compound	system	theory	remark	mean static electronic polarizability [Å³]
gaseous Cr(CO)4(PF3)	name: tetracarbonyl(trifluorophosphine)chromium	ωB97M-V without VV10//ωB97X-D3(BJ)	not checked against measurements	17.9